crystal	symmetry	case	method	workfunction [eV]
AlInBSb3	Cm, #8	(010)-oriented surface, 6.2-Å-thick slab	DFT (PBEsol)	4.76
AlZnFe2	I-4m2, #119	(100)-oriented surface, 7.2-Å-thick slab	r2SCAN+rVV10	4.55
PtPdIn	C2/m	(010) surface, 8.2 Å film	hybrid DFT (HSE06)	4.58
W3V3N4	P4mm, #99	(110)-oriented surface, 4.1-Å-thick slab	rev-vdW-DF2	3.99